Computed values

HSE predicts that a (001)-oriented surface of HfLi2Na2O4 (space group No. 12) (slab thickness = 6.1 Å) has an IP of 5.10 eV.

MGGAC gives a (100)-oriented surface of K5H4F (space group No. 71) (slab thickness = 7.8 Å) an IP of 3.90 eV.